Simulation summary

With r²SCAN+rVV10 with HSE06 band edges, we obtain for a sulfur-on-oxygen substitution in C15H12Br2N2O3 (space group Cc, No. 9) (site 4a at 0.46 0.21 0.63, in equilibrium with the phases into which the crystal would decompose) an E_f(q = 0, EF = E_VBM) of 0.10 eV.

Calculations on Al vacancy in Hf2Pd2AlSb (space group I-42d) with DD-RSH-CAM yield a (3+/2+) charge transition level above the VBM of 0.03 eV, a (3+/2+) charge transition level below the CBM of 0.48 eV, a (2+/+) charge transition level above the VBM of 0.18 eV, a (2+/+) charge transition level below the CBM of 0.33 eV, a (+/0) charge transition level above the VBM of 0.29 eV and a (+/0) charge transition level below the CBM of 0.22 eV.

With HSE06 hybrid DFT, we obtain for a phosphorus-on-tellurium substitution adjacent to hydrogen at an interstitial site in cubic cadmium telluride a pairing energy for P_Te^- + H_i^+ -> (P_Te-H_i)^0 (energy cost of separating the pair) of 1.32 eV.

Calculations on C on N's site next to N on O's site in Si2N2O (space group Cmc21) with r2SCAN meta-GGA yield a (2+/+) charge transition level above the VBM of -0.56 eV, a (+/0) charge transition level above the VBM of 0.20 eV, a (0/-) charge transition level above the VBM of 1.43 eV and a (-/2-) charge transition level above the VBM of 2.85 eV.

Calculations on the (100) surface of AlN (space group P42/mnm) (ending in AlN over AlN, from the bulk band edges) with r2SCAN meta-GGA yield an electron affinity χ of 1.64 eV. Experiment gives AlN (wurtzite, P63mc) an electron affinity of 1.9 eV (298 K).

With r2SCAN meta-GGA, we obtain for Au migration by the interstitial mechanism in SiO2 (α-quartz, charge +1) (remark: this method missed its lab check) a migration barrier along [0 0 1] of 0.33 eV.

Calculations on the (100) facet of praseodymium arsenide (space group Fm-3m, No. 225) (terminated by PrAs over PrAs) with r²SCAN+rVV10 yield a vacuum work function of 3.91 eV.

Calculations on the (10-10) surface of Sr5(PO4)3Cl (space group P63/m) (ending in half a plane of Sr over 2 O, from the bulk band edges) with r2SCAN meta-GGA yield an electron affinity χ of -0.70 eV.

Calculations on CoSeO3·H2O (space group P2_1/c, No. 14) with r²SCAN+U+rVV10 yield an E_hull of 8 meV per atom and a density ρ of 3.93 g/cm3.

With RPA+ on r²SCAN's orbitals, we obtain for Fe_i migration in β-gallium(III) oxide (q=+2, unpaired electrons: 4) (remark: this method missed its lab check) a migration barrier along [0 1 0] of 0.11 eV.

Calculations on the (100) facet of orthorhombic perovskite strontium hafnate (space group Pnma, No. 62) (terminated by 2 O over SrO) with r2SCAN meta-GGA yield a position of filled surface states above the valence band edge of 0.50 eV and a mean in-plane tensile surface stress of 1.0 N/m.

With r²SCAN with HSE06 band edges, we obtain for antisite gallium on the strontium sublattice in strontium gallium tantalate (space group I4/m, No. 87) (in the growth that favours it most) an E_f(q = +1, EF = E_VBM) of -0.42 eV, an E_f(q = 0, EF = E_VBM) of 2.69 eV and an E_f(q = -1, EF = E_VBM) of 5.40 eV.

Calculations on the (10-10) facet of 6H-perovskite Ru2ZnBa3O9 (terminated by half a plane of Ba2Zn2 over O) with r2SCAN meta-GGA yield a Ru magnetic moment (topmost sites, within atomic spheres) of 1.39 Bohr magnetons.

With r²SCAN+rVV10, we obtain for the (011) facet of VAgRb2S4 (space group Fddd, No. 70) (terminated by Rb over S) a mean in-plane tensile surface stress of 0.2 N/m.

Calculations on a random solid solution of GdAl0.875Sc0.125O3 (space group Pnma, No. 62) with r2SCAN meta-GGA yield a heat of mixing of 14.6 meV per atom, an enthalpic interaction parameter of 0.665 eV per shared site, a net spin magnetic moment per atom of 0.00 μB/atom, a density ρ of 7.30 g/cm3 and an excess volume relative to Vegard's law of 0.4 %.

Calculations on the (011) facet of Ce3Li4Ge4 (space group Immm, No. 71) (terminated by LiCe over Ge) with r2SCAN meta-GGA yield a vacuum work function of 3.07 eV.